At the DFT-r2SCAN level, a single N vacancy at the (0001) deformation fault (I2) in aluminum nitride (P63mc) (defect charge of +1) (remark: not checked against measurements) shows a dopant segregation energy at the site closest to the fault plane, taken from the side of the polar fault with the lower dopant energy, negative values meaning segregation is favored of 0.206 eV and a minimum segregation energy over sites near the planar fault, for the side of the polar fault on which the defect has the lower energy, negative if bound to the fault of 0.044 eV.